DFT results

r2SCAN on r2SCAN+rVV10 geometries predicts that a surface O atom (bonded to Ga, and to Si of the adsorbate; 0.4 Å below the adsorbate-free surface's top heavy atom; one of 2 alike) beside the adsorbed product of the step O-H* + O-Si(SiCl3)Cl2* → (O)2Si(SiCl3)Cl* + HCl (earlier: Si2Cl6 binds at O-H and loses Cl as HCl; SiCl3 = trichlorosilyl) on amorphous InGaZnO4 with a surface OH density of 6.9 nm⁻² (coverage 0.86 per nm²) (remark: one small patch, and a learned potential made the glass; the surface is metastable, as it has a lower form; the product may have lower forms) has a ground-state q_Bader(O) of -1.48 e, a QTAIM charge of O in the presence of the core hole, including the hole's charge of -0.85 e and a spread of initial-state O 1s binding-energy shifts over like sites (maximum minus minimum) of 0.13 eV.

transition-state theory on rev-vdW-DF2//r2SCAN+rVV10 gives the reaction O-H* + MoO2Cl2 → O-MoO2Cl* + HCl at a full inhibitor layer of ethanol (bound by EtOH + OH* → C2H5O* + H2O; 3.4 per nm²) on OH-terminated amorphous SiO2 (4.1 OH nm⁻²) (1.45 nm² cell, gas at 10 Pa) (remark: not checked against measurements; one patch of a glass that a learned potential made; the slab has a lower form; with estimated vibrations) a log k (base 10, k in s⁻¹) for the surface reaction from the adsorbed state at 400 °C of 3.4.

r2SCAN+rVV10 gives Ni cluster with 5 atoms on Rh(111) (unreacted with the surface) (remark: this method missed its lab check; the slab's magnetism may be an artefact) an energy of the heaped or upright form less the flat-lying form of 0.78 eV.

LAK predicts that YCI (C2/m) (r2SCAN structure, axes b < a < c) (remark: without dispersion, so weakly bound layers or chains may lie too far apart) has a constant-mean-free-path ρλ (harmonic mean over the three principal axes) of 36.4 ×10⁻¹⁶ Ω m².

transition-state theory on r2SCAN+rVV10 predicts that (diisopropylamino)silane adsorbed on a full inhibitor layer of butanethiol (bound by BuSH → C4H9S* + ½ H2; 5.7 per nm²), less one molecule per cell, on clean (0001) facet of Ru (1.57 nm² cell, gas at 10 Pa) (remark: not checked against measurements; with estimated vibrations) has a log10 θeq of the intact molecule at 250 °C, neglecting reactions of -9.3.

HSE06 on r2SCAN+rVV10 geometries gives wurtzite AlN with Zn on 18.8% of the cation sites and compensating vacancies on 6.25% of the N sites (stress-free, one quasi-random Al39Zn9N45 cell, uniform polarization reversal through the layered hexagonal structure) (remark: not checked against measurements) a ferroelectric switching barrier of 181.0 meV per formula unit.

rev-vdW-DF2 predicts that the NHN/Mo(110) adsorption system has a shortest adsorbate-to-substrate N–Mo bond distance of 2.01 angstrom, an intra-adsorbate N–N bond length of 1.43 angstrom and an adsorbate N–H bond length of 1.03 angstrom.

HSE06 gives wurtzite GaN with In on 25% of the cation sites (stress-free, one quasi-random Ga36In12N48 cell) (remark: not checked against measurements) an ε⊥(0) relative to c at fixed strain of 9.93 and an ε∥(0) for E ∥ c at fixed strain of 11.08.

r2SCAN+rVV10 gives an isolated slab with 5 metal-atom layers built from bulk P21/c HfO2 in the (-111) orientation (with 4 × (O added as a peroxide) on each face per 44 Å² cell) (remark: not checked against measurements) a surface energy per unit area (mean of both faces, relative to the crystal and free O2 at 0 K) of 2.38 J/m², a formation energy relative to monoclinic P21/c bulk and gas-phase O2 at 0 K of 646.1 meV per cation, a reaction energy per O added to the bare film as a peroxide from O2 (negative if favourable) of 0.592 eV, a magnitude of the vacuum-level offset between the two faces of 0.00 eV and an ionisation energy change ΔIE from the bare film (bulk band-edge reference, two-face average) of 1.67 eV.

r2SCAN gives the silicon–vacancy complex (Si_N–Va_N) in β-silicon nitride (on the N site with 3 Si neighbours at a mean 1.74 Å and the N site with 3 Si neighbours at a mean 1.74 Å, net spin 1 μB at charge -1 and 0 μB at charge -2) (remark: one charge is never the lowest (negative U); such values missed their lab check) an emission linewidth at 0 K for electron capture by the -1 charge state of 0.49 eV and a full width at half maximum of the emission band at 0 K for hole capture at charge -2 of 0.52 eV.

ωB97X-D3(BJ) predicts that the saddle point of the gas-phase SiCl3(CH2CH2CH3) + c-(OSiH2OSiH2OSiH2) → SiCl2(CH2CH2CH3)(OSiH2OSiH2OSiH2Cl) reaction (singlet path; second reactant: a molecular model of a siloxane ring of three Si; surface modeled: silica) has a breaking Si–Cl bond length of 2.99 angstrom, a Mayer bond order of the scissile silicon–chlorine bond of 0.14, a breaking Si–O bond length of 2.00 angstrom, a Mayer bond order of the scissile silicon–oxygen bond of 0.48, a length of the developing silicon–oxygen bond of 1.70 angstrom and a Mayer bond order of the forming Si-O bond of 0.93.

RPA@PBEsol//r2SCAN+rVV10 gives GaMe3 adsorbed on Si(100)-(2×1), with one H on each dimer atom (coverage 0.85 per nm², intact) (remark: not checked against measurements; at best metastable, as a reacted form is lower in r2SCAN+rVV10) an energy of adsorption, negative when adsorption is favorable of -0.34 eV.

PBEsol ΔSCF on r2SCAN+rVV10 geometries predicts that a surface Ir atom (bonded to 9 Ir, and to Cl of the adsorbate; level with the adsorbate-free surface's top heavy atom; one of 3 alike) beside reacted SiCl2 (split into ClSi (on Ir) and Cl (on Ir)) on uncovered (111) face of iridium (coverage 0.98 per nm²) (remark: its lab check passed, but had no case like this; other products may be lower) has an Ir 4f7/2 core-level binding energy relative to EF (calibrated against one experimental peak) of 60.49 eV and an Ir 4f7/2 binding energy shift relative to the substrate peak of -0.31 eV.

r2SCAN molecular dynamics gives the recoil ejection of SiF3 from the surface of Si0.5Ge0.5(100)-(2×1), with one H on each dimer atom, then modified (added HF: 3.3 per nm²) (kick along the outward normal to the group SiF3 as a whole, which has 1 Si-Ge bond to the surface and whose Si lies 1.40 Å below the highest atom, 1.22 nm² cell at 0 K, one trajectory after a recoil of 4.517 eV) a maximum atomic displacement in the slab as the SiF3 clears the surface of 0.82 angstrom.

HSE06 ΔSCF on r2SCAN geometries predicts that rhodium replacing aluminum (Rh_Al) in sapphire (alumina) (charge 0, atom: Al with 6 O at 1.85 to 2.01 Å, 2.6 Å from the defect) (remark: such values missed their lab check, which had only other elements) has an Al 2p core-level shift relative to the perfect crystal of 0.21 eV.

r2SCAN-D4//ωB97X-D3(BJ) predicts that the gas-phase dissociation Si(iBu)Cl3 → SiCl3 + iBu (remark: not checked against measurements) has a ΔE_diss(0 K) of 3.52 eV.

r2SCAN+rVV10 gives the reaction SiH2(NEt2)2 → SiH(NEt2)2* + H* (SiH2(NEt2)2 = bis(diethylamino)silane) at a full inhibitor layer of butanethiol (bound by BuSH → C4H9* + S* + ½ H2; 2.7 per nm²) on clean (110) facet of W (1.48 nm² cell) (remark: the inhibitors move aside, over an unknown barrier) a reacting Si–H bond distance at the saddle point of 1.82 angstrom, a reacting Si–W bond distance at the saddle point of 2.57 angstrom and a reacting H–W bond distance at the saddle point of 1.79 angstrom.

PBEsol predicts that wurtzite-structure ZnO with 8.33% of its cation sites occupied by Ca (stress-free, one quasi-random Zn44Ca4O48 cell) (remark: not checked against measurements) has a lattice constant a of 3.272 angstrom and a c of 5.229 angstrom.

B2GP-PLYP-D3(BJ)//ωB97X-D3(BJ) gives the gas-phase electron-impact dissociative ionization e + PtOBr2 → PtBr2⁺ + O + 2e (remark: not checked against measurements; a ground state's spin is unsure) a minimum energy thermochemically required for the reaction at 0 K of 12.52 eV.

r2SCAN+rVV10 gives SiMe3(NMe2) adsorbed on hydroxylated monoclinic ZrO2(-111), with 4.5 bridging OH per nm² (coverage 0.75 per nm², intact) (remark: not checked against measurements; a bond of the surface opens) an energy of adsorption, negative when adsorption is favorable of -0.97 eV.

r2SCAN with HSE06 band edges gives tungsten replacing lead (W_Pb) in tetragonal perovskite lead titanate (with the pure elements as reservoirs) (remark: not checked against measurements) a defect formation energy E^f for a mid-gap Fermi level of 0.52 eV and a ground-state defect charge for EF − EV = Eg/2 of 3 e.

LAK with a full core hole on r2SCAN geometries predicts that an O atom (neighbours Ga at 1.80 Å (which has 4 O), Ga at 1.82 Å (4 O), Ga at 2.34 Å (4 O); 3.01 Å from the defect) at an O vacancy (charge 0; the missing O was bonded to 3 Ga; nearest metals Ga at 1.1 Å, Ga at 1.7 Å, Ga at 2.6 Å, Ga at 3.1 Å and Ga at 3.5 Å) in amorphous Ga2O3 (1 eV broadening, energy scale calibrated to ZnO's measured peak) (remark: not checked against measurements; a learned potential made the glass) has a maximum cross-section σ_max of the 1st of 3 O K-edge absorption peaks of 1.04 Mb, a X-ray absorption cross-section σ at the 2nd of 3 O K-edge peaks of 0.72 Mb and an O K-edge XAS peak height (absolute cross section, 3rd of 3 peaks) of 0.42 Mb.

rev-vdW-DF2 predicts that SiC on Si-terminated tetragonal WSi2(112) (remark: this method missed its lab check; the surface itself rearranges) has a formation energy referenced to gas-phase CH4, SiH4 and H2 of 1.26 eV.

r2SCAN gives an extra K atom in amorphous MgAl2O4 (charge +1, mean over cells) (remark: a learned potential made the glass) a Bader charge of K at the start of migration of 0.82 e, a M_tot at the migration IS of 0 Bohr magnetons, a distance between K and the closest neighboring atom in the initial configuration for migration of 2.59 angstrom and a distortion energy of the amorphous matrix in the initial state of migration of 1.31 eV.